| compound | symmetry | case | theory | remark | result |
|---|---|---|---|---|---|
| B27 SiTi | - | -1% biaxial strain in the (001) plane | MACE-MPA-0 (machine-learned potential) | - | energy relative to the unstrained cell 2.853 meV/atom; mean in-plane stress, positive in tension -3.141 GPa |
| 3R-CuLaO₂ | - | +2.4% biaxial strain in the (0001) plane | PBEsol+U | - | energy relative to the unstrained cell 10.45 meV/atom; mean in-plane stress, positive in tension 4.006 GPa |
| O₃W | Pbcm, #57 | +1.5% uniaxial strain along [100], other dimensions held | PET-OMat-S (machine-learned potential) | doubtful | energy relative to the unstrained cell 2.787 meV/atom; uniaxial stress, positive in tension 3.564 GPa |
| ordered Ga₀.₅Al₀.₅P₀.₅Sb₀.₅ | Pmm2, #25 | +1% biaxial strain in the (010) plane | PET-MAD-S 1.6 (machine-learned potential) | - | energy relative to the unstrained cell 1.830 meV/atom; mean in-plane stress, positive in tension 1.213 GPa |
| LiC2HO2 | P-1 | -1.5% uniaxial strain along [100] | DFT (PBEsol) | - | energy relative to the unstrained cell 0.381 meV/atom; uniaxial stress, positive in tension -0.726 GPa |
| CaO₄Rb₂Th | P2/m, #10 | +3.6% biaxial strain in the (010) plane | PET-OMat-S (machine-learned potential) | - | energy relative to the unstrained cell 18.11 meV/atom; mean in-plane stress, positive in tension 4.017 GPa |
| BaO₃Sn₂ | C2/c, #15 | +2.25% shear strain between [001] and [010] | vdW-DF2 | - | energy relative to the unstrained cell 0.564 meV/atom; shear stress 0.337 GPa |
| antifluorite Li₂O | - | +4.5% uniaxial strain along [001], other dimensions held | r²SCAN+D4 | - | energy relative to the unstrained cell 10.62 meV/atom; uniaxial stress, positive in tension 9.385 GPa |